{"compound": "HfO6Pb2Ti", "space_group": "I4mm, No. 107", "system": "(100)-plane biaxial strain: +2%", "method": "DFT (r2SCAN)", "lattice constant c [Å]": 8.399, "density [g/cm³]": 8.975, "mean distance to the nearest neighbour [Å]": 2.060, "shortest distance from Hf to its first shell of neighbours [Å]": 1.936, "longest distance from Hf to its first shell of neighbours [Å]": 2.386, "strain normal to the (100) plane [%]": -1.278}
{"compound": "AlGaSb2", "space_group": "P3m1, No. 156", "system": "under uniaxial strain of +0.75% in the [11-20] direction", "method": "PET-MAD-S 1.6 (machine-learned potential)", "volume [Å³/atom]": 29.3}
{"compound": "tetragonal rutile O2Sn", "system": "(110)-plane biaxial strain: +1%", "method": "AM05", "lowest optical phonon at the zone centre (negative if imaginary) [cm⁻¹]": 118.6}
{"compound": "Mo3N4W", "space_group": "C2/m, No. 12", "system": "under uniaxial strain of +1.5% in the [010] direction", "method": "DFT (r2SCAN)", "theoretical band gap [eV]": 0.00}
{"compound": "O4SiSn", "space_group": "Cmmm, No. 65", "system": "(001)-plane biaxial strain: +1.5%", "method": "DFT-PBE", "longest distance from Sn to its first shell of neighbours [Å]": 2.145, "strain normal to the (001) plane [%]": -0.931}
{"compound": "Al4SSeTe2", "space_group": "P3, No. 143", "method": "r²SCAN+D3(BJ)", "mean electron effective mass [m_e]": 0.56}
{"compound": "Ba2O6PbZr", "space_group": "P4/mmm, No. 123", "method": "SevenNet-0 (machine-learned potential)", "remark": "without LO-TO splitting", "highest zone-center phonon frequency [cm-1]": 677}
{"compound": "Ag2Ni3PdSn2", "space_group": "Pm, No. 6", "method": "DFT (r2SCAN)", "remark": "doubtful: it includes the strain energy of another functional's geometry", "formation energy [eV/atom]": -0.04}
{"compound": "F6Pb2Zn", "space_group": "I4/mmm, No. 139", "method": "SevenNet-0 (machine-learned potential)", "volume [Å³/atom]": 14.6}
{"compound": "S4WZr", "space_group": "P-3m1, No. 164", "method": "PBE+D3(BJ)", "density of states within about 0.4 eV of the Fermi level [states/eV per atom]": 0.155, "shear modulus (Hill average) [GPa]": 24.83, "Young's modulus (Hill average) [GPa]": 64.36, "elastic constant C11 [GPa]": 171.2, "elastic constant C12 [GPa]": 67.74, "elastic constant C13 [GPa]": 8.55}
{"compound": "GeSi6", "space_group": "R3m, No. 160", "system": "(0001)-plane biaxial strain: -1%", "method": "GFN1-xTB (tight binding)", "volume [Å³/atom]": 22.0}
{"compound": "C5Si4Sn", "space_group": "R3m, No. 160", "system": "(0001)-plane biaxial strain: +3%", "method": "DFT (LDA)", "hole mass (harmonic mean over directions) [m_e]": 0.653, "energy relative to the unstrained cell [meV/atom]": 31.59, "mean in-plane stress, positive in tension [GPa]": 14.37}
{"compound": "AlEu2Hg", "space_group": "Fm-3m, No. 225", "method": "PET-OMat-S (machine-learned potential)", "shear modulus (Hill average) [GPa]": 20.24, "Young's modulus (Hill average) [GPa]": 50.73, "elastic constant C11 [GPa]": 49.18, "elastic constant C12 [GPa]": 26.71, "elastic constant C44 [GPa]": 30.01, "Poisson's ratio (Hill average)": 0.253}
{"compound": "Ge2O8SiSn", "space_group": "Pm, No. 6", "method": "PBE+D3", "remark": "doubtful: it includes the strain energy of another functional's geometry", "formation energy [eV/atom]": -1.75}
{"compound": "AsBaNi2Sb", "space_group": "I4mm, No. 107", "system": "under uniaxial strain of +4.5% in the [001] direction", "method": "DFT-PBEsol", "volume [Å³/atom]": 21.3}
{"compound": "BiSb3Te6", "space_group": "R3m, No. 160", "system": "(010)-plane biaxial strain: +4.5%", "method": "PBE+D3(BJ)", "volume [Å³/atom]": 34.1}
{"compound": "O6Pb2SnTi", "space_group": "Pmm2, No. 25", "system": "(100)-plane biaxial strain: +1.5%", "method": "DFT (r2SCAN)", "theoretical smallest direct gap [eV]": 2.244}
{"compound": "S3Se2Zn5", "space_group": "R3m, No. 160", "method": "DFT (LDA)", "hole mass (harmonic mean over directions) [m_e]": 0.357}
{"compound": "MgAgAs-type HfNiSn", "method": "DFT-PBE", "remark": "without LO-TO splitting", "highest zone-center phonon frequency [cm-1]": 220}
{"compound": "Ag2CO3", "space_group": "P-1, No. 2", "method": "DFT-PBE", "mean electron effective mass [m_e]": 0.79}
{"compound": "Ga2In2SSe3", "space_group": "P3m1, No. 156", "system": "ε = +1.5% along [1-100], all other strain components zero", "method": "r²SCAN+D4", "energy relative to the unstrained cell [meV/atom]": 1.514, "uniaxial stress, positive in tension [GPa]": 1.214}
{"compound": "BaO6SrZr2", "space_group": "Cmmm, No. 65", "method": "revPBE", "remark": "doubtful: it includes the strain energy of another functional's geometry", "energy relative to the Amm2 structure [meV/atom]": -0.13}
{"compound": "AuInSe", "space_group": "Cmme, No. 67", "method": "DFT-PBE", "volume [Å³/atom]": 34.7}
{"compound": "AlAsNb6", "space_group": "Pm-3, No. 200", "method": "DFT-PBEsol", "density of states within about 0.2 eV of the Fermi level [states/eV per atom]": 1.190}